First-principles data

- Al4 As3 Ga1 Sb2 (R3m, #160): r2SCAN average volume per atom 25 A^3/atom
- Cu1 Ge2 La2 Pd1 (P-6m2, #187): HISS+SOC average volume per atom 23 A^3/atom
- Ca2MoO5 (C2), at 3 GPa: HSEsol average volume per atom 14 A^3/atom
- N2 W1 Zr1 (P-6m2, #187): r2SCAN average volume per atom 13 A^3/atom